DFT results

Within LAK on r²SCAN geometries, a Zn atom (bonded to 4 O; 2.52 Å from the defect) at interstitial H (charge -1; as H on metal; nearest metals Ga at 1.6 Å, Zn at 2.5 Å, Zn at 2.8 Å, Ga at 3.1 Å and Ga at 3.2 Å) in amorphous phase of InGaZnO4 (270 K/ps quench) (remark: such values missed their lab check; a learned potential made the glass; usually not the lowest form at this charge) is found to have a ⁶⁷Zn quadrupolar coupling constant C_Q of 27.4 MHz.